crystal & system & method & remark & lowest zone-center optical phonon (23-atom cell, no LO-TO splitting) [cm-1] & highest zone-center optical phonon (23-atom cell, no LO-TO splitting) [cm-1] \\
\hline
rutile-type TiO2 with 2 substitutional Al on the Ti sublattice and 1 vacancy on the O sublattice per 8-formula-unit cell & (001) epilayer, +1% biaxial strain, most stable atomic arrangement identified, sp. gr. Cm & DFT-PBEsol & not checked against measurements & 93 & 848 \\